initially bare cubic TaN(100), then modified (added O: 1.3 per nm²), recoil ejection of O from the surface, kick along the outward normal to the O atom, which has 1 O-Ta bond to the surface and is outermost, 0.77 nm² cell at 0 K, one trajectory after a recoil of 9.124 eV by r2SCAN molecular dynamics -> maximum restoring force on the O atom 7.63 eV/Å, height gained by the oxygen atom at the force maximum 0.44 Å, polar ejection angle θ as the O clears the surface 2 °, lateral translational energy of O upon detachment from the surface 0.00 eV, slab kinetic energy as the O atom clears the surface 0.08 eV, largest displacement of any substrate atom when the oxygen atom breaks free of the surface 0.17 Å